{"formula": "half-Heusler ZrPdSn", "case": "under biaxial strain of +2% in the (111) plane", "xc": "GGA-PBEsol", "lowest q = 0 optical phonon frequency ν_opt (minus sign if imaginary) [cm⁻¹]": 166.8}
{"formula": "ordered Mg0.5Cd0.5S0.25Se0.75", "sg": "No. 156", "xc": "HSE", "atomic volume [Å³/atom]": 26.8}